{"compound": "Mo(110) (clean surface)", "system": "reaction C2H5S* + H2 → C2H6S + H* at a full inhibitor layer of diethyl sulfide (bound by Et2S → C2H5S* + C2H5*; 2.6 per nm²), 1.54 nm² cell, gas at 10 Pa", "method": "transition-state theory on rev-vdW-DF2//r2SCAN+rVV10", "remark": "r2SCAN+rVV10 missed its lab check on layers' densities and losses; the reference surface relaxed to a lower form", "Arrhenius activation energy for product desorption into the gas phase at 250 °C [eV]": 1.34, "decadic logarithm of the rate constant for release of the gaseous product from the surface in s⁻¹ at 250 °C": 5.1}
{"compound": "amorphous SiO2 with 4.1 OH per nm²", "system": "reaction OH* + triazole → C2H2N3* + H2O (triazole = 1,2,4-triazole), 1.45 nm² cell, gas at 10 Pa", "method": "transition-state theory on rev-vdW-DF2//r2SCAN+rVV10", "remark": "not checked against measurements; one patch of a glass that a learned potential made; the slab has a lower form", "Arrhenius activation energy for product desorption into the gas phase at 250 °C [eV]": 0.60, "decadic logarithm of the rate constant for release of the gaseous product from the surface in s⁻¹ at 250 °C": 9.5}
{"compound": "amorphous HfO₂ surface bearing 6.7 OH groups per nm²", "system": "reaction C2H3O2* + H2 → AcOH + H* at a full inhibitor layer of acetic acid (bound by AcOH + OH* → C2H3O2* + H2O; 6.7 per nm²), 1.19 nm² cell, gas at 10 Pa", "method": "transition-state theory on rev-vdW-DF2//r2SCAN+rVV10", "remark": "r2SCAN+rVV10 missed its lab check on layers' densities and losses; one patch of a glass that a learned potential made; with estimated vibrations", "Arrhenius activation energy for product desorption into the gas phase at 250 °C [eV]": 0.47, "decadic logarithm of the rate constant for release of the gaseous product from the surface in s⁻¹ at 250 °C": 12.3}
{"compound": "amorphous MoO3 with 4.1 OH per nm² (a model of molybdenum's native oxide)", "system": "reaction [C2H5O]* + Hf(NMe2)4 → NMe2* + [C2H5O]Hf(NMe2)3 (Hf(NMe2)4 = tetrakis(dimethylamido)hafnium) at a full inhibitor layer of ethanol (bound by EtOH + OH* → C2H5O* + H2O; 3.4 per nm²), 1.46 nm² cell, gas at 10 Pa", "method": "transition-state theory on rev-vdW-DF2//r2SCAN+rVV10", "remark": "not checked against measurements; one patch of a glass that a learned potential made; with estimated vibrations", "Arrhenius activation energy for product desorption into the gas phase at 250 °C [eV]": 0.97, "decadic logarithm of the rate constant for release of the gaseous product from the surface in s⁻¹ at 250 °C": 10.2}
{"compound": "amorphous Al2O3 with 7.2 OH per nm²", "system": "reaction [C4H4N]* + MoCl5 → Cl* + [C4H4N]MoCl4 at a full inhibitor layer of pyrrole (bound by pyrrole + OH* → C4H4N* + H2O; 2.7 per nm²), less one molecule per cell,, 1.11 nm² cell, gas at 10 Pa", "method": "transition-state theory on HSE06-D3(BJ)//r2SCAN+rVV10", "remark": "not checked against measurements; in the adsorbed product the ligand only bridges to the surface; one patch of a glass that a learned potential made; the slab has a lower form; with estimated vibrations", "Arrhenius activation energy for product desorption into the gas phase at 400 °C [eV]": 1.05, "decadic logarithm of the rate constant for release of the gaseous product from the surface in s⁻¹ at 400 °C": 10.6}
{"compound": "amorphous Ta₂O₅ surface bearing 4.7 OH groups per nm²", "system": "reaction O-H* + Hf(MeCp)2Me2 → O-Hf(MeCp)2Me* + CH4 (Hf(MeCp)2Me2 = dimethylbis(methylcyclopentadienyl)hafnium), 1.27 nm² cell, gas at 10 Pa", "method": "transition-state theory on optB88-vdW//r2SCAN+rVV10", "remark": "not checked against measurements; one patch of a glass that a learned potential made; the slab has a lower form", "Arrhenius activation energy for product desorption into the gas phase at 250 °C [eV]": 0.21, "decadic logarithm of the rate constant for release of the gaseous product from the surface in s⁻¹ at 250 °C": 11.2}
{"compound": "Cu(111) (clean surface)", "system": "reaction [C6H6N]* + Hf(OtBu)4 → OtBu* + [C6H6N]Hf(OtBu)3 (Hf(OtBu)4 = tetrakis(tert-butoxo)hafnium) at a full inhibitor layer of aniline (bound by aniline → C6H6N* + ½ H2; 5.4 per nm²), 1.48 nm² cell, gas at 10 Pa", "method": "transition-state theory on rev-vdW-DF2//r2SCAN+rVV10", "remark": "not checked against measurements; a surface atom is drawn up, over an unknown barrier; with estimated vibrations", "Arrhenius activation energy for product desorption into the gas phase at 250 °C [eV]": 1.26, "decadic logarithm of the rate constant for release of the gaseous product from the surface in s⁻¹ at 250 °C": 7.4}
{"compound": "amorphous Si₃N₄ with 4.3×10¹⁴ cm⁻² NH₂ and 4.3×10¹⁴ cm⁻² NH", "system": "reaction N-H* + HfCpCl3 → N-Hf(C5H5)Cl2* + HCl (HfCpCl3 = trichloro(cyclopentadienyl)hafnium), 1.16 nm² cell, gas at 10 Pa", "method": "transition-state theory on optB88-vdW//r2SCAN+rVV10", "remark": "not checked against measurements; its edge-sharing tetrahedra may be unusually reactive; one patch of a glass that a learned potential made; the adsorbed by-product has given its proton to another atom; the slab has a lower form", "Arrhenius activation energy for product desorption into the gas phase at 250 °C [eV]": 0.47, "decadic logarithm of the rate constant for release of the gaseous product from the surface in s⁻¹ at 250 °C": 12.1}
{"compound": "amorphous TiO₂ surface bearing 4.1 OH groups per nm²", "system": "reaction O-[C3H9Si]* + Ru(EtCp)2 → O-Ru(EtCp)* + [C3H9Si]EtCp (Ru(EtCp)2 = bis(ethylcyclopentadienyl)ruthenium) at a full inhibitor layer of (dimethylamino)trimethylsilane (bound by SiMe3(NMe2) + H* → SiC3H9* + C2H7N; 3.4 per nm²), 1.46 nm² cell, gas at 10 Pa", "method": "transition-state theory on ωB97M-V//r2SCAN+rVV10", "remark": "not checked against measurements; one patch of a glass that a learned potential made; with estimated vibrations", "Arrhenius activation energy for product desorption into the gas phase at 250 °C [eV]": 1.07, "decadic logarithm of the rate constant for release of the gaseous product from the surface in s⁻¹ at 250 °C": 7.8}
{"compound": "bare (100) face of TiN", "system": "reaction C2H3O2* + H2O → AcOH + OH* at a full inhibitor layer of acetic acid (bound by AcOH → C2H3O2* + ½ H2; 5.6 per nm²), 1.78 nm² cell, gas at 10 Pa", "method": "transition-state theory on optB88-vdW//r2SCAN+rVV10", "remark": "r2SCAN+rVV10 missed its lab check on layers' densities and losses", "Arrhenius activation energy for product desorption into the gas phase at 250 °C [eV]": 0.91, "decadic logarithm of the rate constant for release of the gaseous product from the surface in s⁻¹ at 250 °C": 8.9}
{"compound": "Cu₂O(100) model of the Cu native oxide, with 5.6 bridging OH sites per nm²", "system": "reaction C5H7O2* + H* → Hacac at a full inhibitor layer of acetylacetone (enol) (bound by Hacac + OH* → C5H7O2* + H2O; 2.8 per nm²), 1.43 nm² cell", "method": "transition-state theory on optB88-vdW//r2SCAN+rVV10", "remark": "r2SCAN+rVV10 missed its lab check on layers' densities and losses", "Arrhenius activation energy for product desorption into the gas phase at 250 °C [eV]": 1.21, "decadic logarithm of the rate constant for release of the gaseous product from the surface in s⁻¹ at 250 °C": 6.8}
{"compound": "hydroxylated monoclinic ZrO2(-111), with 4.5 bridging OH per nm²", "system": "reaction [C4H10O3P]H* + Ru(EtCp)2 → [C4H10O3P]Ru(EtCp)* + EtCpH (Ru(EtCp)2 = bis(ethylcyclopentadienyl)ruthenium) at a full inhibitor layer of butylphosphonic acid (bound by BuPO3H2 + OH* → PC4H10O3* + H2O; 4.5 per nm²), less one molecule per cell,, 1.33 nm² cell, gas at 10 Pa", "method": "transition-state theory on r2SCAN+rVV10", "remark": "not checked against measurements; the reference layer relaxed to a lower form; with estimated vibrations", "Arrhenius activation energy for product desorption into the gas phase at 250 °C [eV]": 1.15, "log10 of the prefactor of desorption of the gaseous product in s⁻¹ at 250 °C": 16.3, "decadic logarithm of the rate constant for release of the gaseous product from the surface in s⁻¹ at 250 °C": 5.2}